Simulation summary

Within DFT (r2SCAN), BaCu3Ga5 in P2_1/m is found to have a volume of 17.6 Å3/atom.